DFT results

- titanium trialuminide (I4/mmm), Na substitutional on Al (Na(Al)), most stable of the symmetry-inequivalent sites, chemical-potential limits from the pure elements or the onset of spontaneous vacancies, other compounds neglected: PBEsol on r2SCAN geometries (remark: not checked against measurements) solution energy (Ti-rich, Na from bulk Na) 2.09 eV, solution energy (Al-rich, Na from bulk Na) 2.63 eV
- extra Ca atom in OSG (SiCOH) with a methyl group on every Si, q = 0, average of the lowest-energy sites of the cells: HSE06 on r2SCAN geometries (remark: not checked against measurements; the glass is a bond-switching model) solution energy (against a free Ca atom) -1.53 eV
- non-crystalline Si4O5N2, one H2 molecule, lowest-energy site in one cell, centered 2.83 Å from the nearest atom of the pristine glass, shortest contact H–O 2.67 Å: r2SCAN on r2SCAN+rVV10 geometries (remark: not checked against measurements; a learned potential made the glass) solution energy (from the free gas, negative if bound) -0.03 eV
- tantalum disilicide (P6222), Co substitutional on Si (Co(Si)): PBEsol on r2SCAN geometries (remark: not checked against measurements) solution energy (against bulk Co and bulk Si) 1.05 eV
- amorphous SiO2 containing one OH for every six silicon atoms (simulated as Si36O75H6), one Kr atom, lowest-energy site in one cell, centered 3 Å from the nearest atom of the pristine glass, shortest contact Kr–O 3.15 Å: rev-vdW-DF2 on r2SCAN+rVV10 geometries (remark: not checked against measurements; the glass is a bond-switching model) solution energy (from the free gas, negative if bound) -0.16 eV
- TaC (Fm-3m), Li on Ta's site: optB86b-vdW on r2SCAN geometries (remark: not checked against measurements; may not be converged with the cell's size) solution energy (against bulk Li and bulk Ta) 1.57 eV
- molybdenum monocarbide (P-6m2), hydrogen trapped by the molybdenum vacancy, H neighboring 1 C, incl. Mo vacancy formation, μ_H from H2(g), μ_Mo from pure Mo: r2SCAN+rVV10 on rescaled r2SCAN geometries (remark: not checked against measurements) solution energy (without zero-point energy) 5.74 eV, solution energy (with zero-point energy from r2SCAN) 5.85 eV
- amorphous SiBCN containing 8 atomic percent hydrogen (modeled as Si28B24N54C8H10), one CO molecule, lowest-energy site in one cell, centered 3.12 Å from the nearest atom of the pristine glass, shortest contact C–H 2.69 Å: r2SCAN+rVV10 (remark: not checked against measurements; the glass is a bond-switching model; for the intact gas, which may also react with the glass) solution energy (from the free gas, negative if bound) -0.45 eV, zero-point correction to the solution energy 0.04 eV
- titanium mononitride (Fm-3m), Li substitutional on Ti (Li(Ti)): PBEsol on r2SCAN geometries (remark: not checked against measurements) solution energy (against bulk Li and bulk Ti) 1.60 eV
- Ti₂CN (I4₁/amd, no. 141), Ag-for-N substitution, alloy with ordered site occupancies: PBEsol on r2SCAN geometries (remark: not checked against measurements) solution energy (against bulk Ag and N2) 7.78 eV
- purple gold (Fm-3m), C interstitial (C(i)), lowest-energy site, C coordinated by 4 Al and 1 Au, C from CH4 with H2 as by-product: PBEsol on rescaled r2SCAN geometries (remark: not checked against measurements) solution energy (without zero-point energy) 4.62 eV, solution energy (with zero-point energy from r2SCAN) 4.07 eV
- an extra Co atom in amorphous Al2O3, charge +1, Fermi level at mid-gap, mean over cells' lowest sites: PBEsol on r2SCAN geometries (remark: not checked against measurements; a learned potential made the glass) solution energy (against bulk Co) 2.19 eV, solution energy (against a free Co atom) -3.63 eV
- additional aluminum atom in an amorphous SiOCN matrix containing 11% hydrogen, in charge state +2, EF = (E_VBM + E_CBM)/2, averaged over the most favourable site per cell: r2SCAN+rVV10 on r2SCAN geometries (remark: not checked against measurements; the glass is a bond-switching model; charge or spin leaves the guest in some cells) solution energy (against bulk Al) 2.65 eV, solution energy (against a free Al atom) -1.09 eV
- copper dialuminide (I4/mcm), In substitutional on Cu (In(Cu)), rich limits from the elemental reference phases or the onset of spontaneous vacancy formation, neglecting secondary compound phases: DFT (r2SCAN) (remark: not checked against measurements) solution energy (Cu-rich, In from bulk In) 2.09 eV, solution energy (Al-rich, In from bulk In) 1.61 eV
- an extra Al atom in amorphous SiO2 of ordinary density, built by bond switching, charge +1, Fermi level at mid-gap, mean over cells' lowest sites: DFT (r2SCAN) (remark: not checked against measurements; the glass is a bond-switching model) solution energy (against bulk Al) 1.09 eV, solution energy (against a free Al atom) -2.49 eV
- an extra Mo atom in organosilicate glass (SiCOH) with two methyl groups to three Si, charge +2, Fermi level at mid-gap, mean over cells' lowest sites: DFT (r2SCAN) (remark: not checked against measurements; the glass is a bond-switching model) solution energy (against bulk Mo) 5.72 eV, solution energy (against a free Mo atom) 0.11 eV
- tungsten mononitride (Pm-3m), Ru substitutional on W (Ru(W)), rich limits from the elemental reference phases or the onset of spontaneous vacancy formation, neglecting secondary compound phases: DFT (r2SCAN) (remark: not checked against measurements) solution energy (W-rich, Ru from bulk Ru) 1.39 eV, solution energy (N-rich, Ru from bulk Ru) 0.43 eV
- iridium monosilicide (Pnma), oxygen trapped by the iridium vacancy, O coordinated by 2 Si and 1 Ir, vacancy formation energy included, O from H2O releasing H2, removed Ir referenced to elemental Ir: PBEsol on rescaled r2SCAN geometries (remark: not checked against measurements) solution energy (without zero-point energy) 2.27 eV, solution energy (with zero-point energy from r2SCAN) 2.06 eV
- W (Im-3m), interstitial O, most stable site, O next to 4 W, O taken from O2 gas: RPBE on rescaled r2SCAN geometries (remark: the same calculation in r2SCAN missed its lab check on heats of solution) solution energy (without zero-point energy) 1.21 eV, solution energy (with zero-point energy from r2SCAN) 1.28 eV
- Rh (Fm-3m), Ag on Rh's site: RPBE on r2SCAN geometries (remark: not checked against measurements) solution energy (against bulk Ag) 1.07 eV
- extra Al atom in organosilicate glass (SiCOH) with one methyl group to three Si, in charge state +2, EF = (E_VBM + E_CBM)/2, averaged over the most favourable site per cell: DFT (r2SCAN) (remark: not checked against measurements; the glass is a bond-switching model) solution energy (against bulk Al) 3.25 eV, solution energy (against a free Al atom) -0.33 eV
- Ti2AlC (P63/mmc), boron trapped by the aluminum vacancy, B uptake from B2H6 with H2 evolution, at a site bordered by 4 Al and 4 Ti, counting the cost of creating the vacancy by moving one Al to its elemental phase: PBEsol on rescaled r2SCAN geometries (remark: not checked against measurements) solution energy (without zero-point energy) 2.46 eV, solution energy (with zero-point energy from r2SCAN) 2.07 eV
- Pd2Si (P-62m), O trapped at a vacancy of Pd, the lowest of the inequivalent Pd sites, O next to 2 Si, including the vacancy's formation, O taken from H2O with release of H2, removed Pd referred to the pure element: RPBE on rescaled r2SCAN geometries (remark: not checked against measurements; the whole cell distorts, so it may depend much on the cell's size) solution energy (without zero-point energy) 2.60 eV, solution energy (with zero-point energy from r2SCAN) 2.39 eV
- Ta5N6 (P63/mcm), Al substitutional on Ta (Al(Ta)), most favorable crystallographically distinct site: RPBE on r2SCAN geometries (remark: not checked against measurements) solution energy (against bulk Al and bulk Ta) -0.59 eV
- an extra Ru atom in amorphous AlN, charge +3, Fermi level at mid-gap, mean over cells' lowest sites: PBEsol on r2SCAN geometries (remark: not checked against measurements; a learned potential made the glass; charge or spin leaves the guest in some cells) solution energy (against bulk Ru) 5.07 eV, solution energy (against a free Ru atom) -2.69 eV
- Ru interstitial in a-Al2SiO5, in charge state -1, EF = (E_VBM + E_CBM)/2, averaged over the most favourable site per cell: DD-PBE0 on r2SCAN geometries (remark: not checked against measurements; a learned potential made the glass) solution energy (against a free Ru atom) 0.12 eV
- Al interstitial in a-AlN, q = 0, average of the lowest-energy sites of the cells: r2SCAN+rVV10 on r2SCAN geometries (remark: not checked against measurements; a learned potential made the glass; charge or spin leaves the guest in some cells; an electronic state is unsure) solution energy (against bulk Al) 0.87 eV, solution energy (against a free Al atom) -2.87 eV
- Si40C44H60 model of a-SiC:H at 42 at% H, one H2O molecule, lowest-energy interstitial site of one cell, centre 2.52 Å from the nearest pristine host atom, shortest nonbonded contact H···H 1.72 Å: PBE0-D3(BJ) on r2SCAN+rVV10 geometries (remark: not checked against measurements; the glass is a bond-switching model) solution energy (from the free gas, negative if bound) -0.38 eV
- CH2-bridged OSG (SiCOH) with CH2 at 25% of the bridging sites (modeled as Si32C16O48H32), one H2O molecule, lowest-energy site in one cell, centered 2.35 Å from the nearest atom of the pristine glass, shortest contact H–O 2.20 Å: rev-vdW-DF2 on r2SCAN+rVV10 geometries (remark: not checked against measurements; the glass is a bond-switching model) solution energy (from the free gas, negative if bound) -0.56 eV
- pentatitanium trisilicide (P63/mcm), Cu substitutional on Ti (Cu(Ti)), most stable of the symmetry-inequivalent sites, chemical-potential limits from the pure elements or the onset of spontaneous vacancies, other compounds neglected: PBEsol on r2SCAN geometries (remark: not checked against measurements) solution energy (Ti-rich, Cu from bulk Cu) 1.67 eV, solution energy (Si-rich, Cu from bulk Cu) 0.33 eV
- scandium trialuminide (Pm-3m), Ti substitutional on Al (Ti(Al)): optB86b-vdW on r2SCAN geometries (remark: not checked against measurements) solution energy (against bulk Ti and bulk Al) 0.71 eV
- CoSi2 (Fm-3m), Ag on Si's site, rich limits set by the pure elements or spontaneous vacancies, ignoring other compounds: DFT (r2SCAN) (remark: not checked against measurements) solution energy (Co-rich, Ag from bulk Ag) 2.17 eV, solution energy (Si-rich, Ag from bulk Ag) 2.79 eV